Task: estimate the r2SCAN+rVV10 result for chalcopyrite lithium indium telluride in I-42d, No. 122.
Answer: computed band-gap energy 1.90 eV
Experiment gives it a band gap of 1.46 eV (chalcopyrite).

Q: What does DFT-r2SCAN give for ScCo3B2 (scandium cobalt boride) in P6/mmm, No. 191?
A: The computed band-gap energy is 0.00 eV.